Simulation summary

We ran PBEsol on NbVPt8 in Cmmm (remark: without LO-TO splitting) and found that its ω_max(Γ) is 261 cm^-1.

When monoclinic TiZrTe4 in #10 is calculated with rev-vdW-DF2 (remark: doubtful), the electronic DOS in a window of about ±0.2 eV centered on the Fermi energy is 0.369 states/eV per atom.

We ran r²SCAN on orthorhombic SnTi3 in #59 (remark: doubtful) and found that its λe-ph is 0.828 and its mean free path le of conduction electrons at 300 K is 1.486 nm.

We ran WC on BaLaPd6Au4 in Immm and found that its electronic DOS in a window of about ±0.4 eV centered on the Fermi energy is 0.456 states/eV per atom.

We ran HSE06 on monoclinic GaAl4InN6 in #8 (remark: doubtful: it includes the strain energy of another functional's geometry) and found that its energy relative to the composition-weighted average of InGa5N6 and InAl5N6 in their P31m forms is -4.874 meV per atom.

We ran vdW-DF3-opt1 on monoclinic AuV in #10 (remark: doubtful: the cells may differ in a second way, such as a distortion that only some of them made, so their differences needn't come from the stated change) and found that its electronic DOS in a window of about ±0.4 eV centered on the Fermi energy is 1.103 states/eV per atom.

When tetragonal AlScBa in #129 (same cell size and shape as BaScSn) is calculated with r²SCAN, the mean distance to the closest neighbouring atom is 3.215 Å and the average nearest-neighbor distance at the 4-coordinate Al site is 2.946 Å.

When Cd6ZnSe3Te4 in R3m is calculated with SevenNet-l3i5+D3(BJ) (machine-learned potential) (remark: without LO-TO splitting), the ω_max(Γ) is 203 cm^-1.

When ScCu2GaO4 in P-3m1 (+2.25% biaxial strain in the (0001) plane, other dimensions held) is calculated with RS-DDH, the computed band gap is 2.30 eV.

When tetragonal Pt4Ti3 in #139 (same cell size and shape as Ti3Cu4) is calculated with r²SCAN+rVV10, the computed band gap is 0.00 eV.

We ran HSE06 on trigonal La2Cs2SSe3 in #156 (+1.5% equibiaxial strain in (0001)) and found that its computed band gap is 3.10 eV.

We ran optB88-vdW on LiScRhSb in F-43m and found that its bulk modulus B is 106 GPa.